Al on Sn's site next to Sb on Sn's site in rutile SnO2 [P42/mnm] (charge 0) was studied in r²SCAN, where its QTAIM charge of a single Sn atom 4.7 Å away from the defect centre equals 2.56 e and its QTAIM charge of a single Sn atom 4.9 Å away from the defect centre equals 2.56 e.